r²SCAN+D3(BJ) run on orthorhombic scandium tantalum gallium arsenide (Sc₂Ta₂GaAs) (space group F222), (110) surface, 6.8 Å film (remark: doubtful: it includes the strain energy of another functional's geometry) finished: E_surf = 2.30 J m-2
rev-vdW-DF2 run on hexagonal MoSiC₂(112̄0) slab (space group P6₃mc), 4.7 Å film (remark: doubtful: it includes the strain energy of another functional's geometry) finished: E_surf = 2.03 J m-2
GGA-PBEsol run on monoclinic Hf-Zr-Au-Cu compound Hf₂Zr₂AuCu (space group C2/m) finished: enthalpy of formation = -0.29 eV/atom
PET-OMAD-S (machine-learned potential) run on rhombohedral RuAl (ruthenium aluminide) (space group R3̄m), V(Al)×, under +1% of biaxial strain in the (111) plane, 32-atom cell, Ru-rich finished: formation energy E_f = 3.37 eV
PBE+D3(BJ) run on InGaSbAs (space group R3m), (11-20) surface, 6.5 Å film finished: electron affinity (EA) = 4.51 eV
GFN1-xTB (tight binding) run on tetragonal ordered AgBr₀.₅Cl₀.₅ (space group P4/mmm) finished: formation energy referenced to the Fm3̄m phases of AgCl and AgBr = -3.248 meV atom⁻¹
GGA-PBE run on RuIr (space group R-3m), (10-11) surface, 9.4 Å film finished: ⟨dNN⟩ = 2.626 angstrom, z_max − z_min of the slab's atomic positions = 8.527 angstrom, shortest nearest-neighbor distance = 2.579 angstrom
MACE-MPA-0 (machine-learned potential) run on rhombohedral Ga₂GeTe(112̄0) slab (space group R3m), 6.2 Å film finished: E_surf = 0.43 J m-2
SevenNet-l3i5 (machine-learned potential) run on ZrGa2-type TiAl₂(010) slab, 17.9 Å film finished: E_surf = 1.45 J m-2
PBE+D4 run on tetragonal lithium barium nitride (Li₄BaN₂) (space group I4₁/amd), (110) surface, 5.5 Å film finished: E_vac − EF = 2.03 eV
WC run on orthorhombic ordered Ta₁.₅Nb₀.₅O₅ (space group Amm2) finished: enthalpy of formation = -2.82 eV/atom
optB88-vdW run on trigonal ZrAsBr (space group P3m1), freestanding sheet, 1 layer (remark: doubtful) finished: electron affinity (EA) = 3.82 eV
GGA-PBE run on HfMoC (space group P3m1) finished: density of states within about 0.2 eV of the Fermi energy = 0.660 states/eV per atom, avg. Fermi velocity vF = 2.100 10⁵ m/s, G_Hill = 59.41 GPa, Young's modulus E in the Hill approximation = 162.9 GPa, elastic tensor component C11 = 372.8 GPa, elastic tensor component C12 = 136.5 GPa
GGA-PBE run on monoclinic Ag-Al compound AgAl₃(001) slab (space group C2/m), 9.9 Å film finished: E_surf = 0.75 J m-2
GGA-PBEsol run on MgPbCSe (space group R3m) finished: length of lattice vector a = 3.913 angstrom, cell parameter along the c axis = 20.49 angstrom, volumetric mass density = 5.913 g/cm³, ⟨dNN⟩ = 2.318 angstrom, shortest nearest-neighbor distance = 2.126 angstrom
PBE+D3(BJ) run on ZrSnSSe3 (space group Cm), sheet, 2 layers (remark: doubtful) finished: electron affinity (EA) = 5.32 eV